Task: estimate the r2SCAN meta-GGA result for tetragonal VRu2Ni (P4/mmm).
Answer: near-Fermi-level density of states (DOS, window half-width ≈ 0.4 eV) 0.779 states/eV per atom

Q: What does DFT (PBEsol) give for a neutral Se vacancy (next to 2 Cd and 4 Sn) in Cd3SnSe4 (P4/mmm) (32-atom cell)?
A: The near-Fermi-level density of states (DOS, window half-width ≈ 0.4 eV) is 0.163 states/eV per atom.